First-principles data

Compound	Space group	Method	Magnetic moment per atom [μ_B/atom]
rubidium metaphosphate	Pnma	HSE06	0.00
La2SbN	P4/nmm	r²SCAN+rVV10	0.00